{"formula": "Sr5Nb5O16", "sg": "Pmn21", "xc": "HSE06 hybrid DFT", "calculated band gap [eV]": 0.00}